1. bare Cu(100), surface Cu atom (bonded to H and 8 Cu, and to Si of the adsorbate; 0.1 Å above the adsorbate-free surface's top heavy atom) beside reacted SiH2Cl2 (split into ClH2Si (on Cu) and Cl (on Cu)), coverage 0.99 per nm²: r2SCAN ΔSCF on r2SCAN+rVV10 geometries (remark: its lab check passed, but had no case like this; other products may be lower) Cu 2p3/2 binding energy (referenced to the Fermi level, calibrated to one measured line) 933.02 eV, XPS chemical shift of Cu 2p3/2 from the substrate component 0.21 eV, initial-state part of BE(Cu 2p3/2) − BE(substrate Cu 2p3/2) 0.14 eV, final-state (screening) contribution to the Cu 2p3/2 binding energy shift from the substrate line 0.07 eV